First-principles data

According to r²SCAN, Al-for-Ni substitution at the Si-terminated NiSi₂(111) ∥ N-terminated TiN(111) CSL interface (minimum-energy site, areal solute density 1/0.88 nm⁻², commensurate 7:12 surface cells, θ = 10.9°, ε(TiN) = -2.8%, -2.8%) (remark: an idealized interface, with no sites tried inside the TiN) has a shortest Al-N distance from the solute of 1.97 Å, a shortest Al-Si distance from the solute of 2.51 Å, a Bader charge of the Al solute of 1.95 e, a Hirshfeld magnetic moment of the Al solute of 0.00 μB and a Voronoi volume of the Al solute of 15.1 Å³.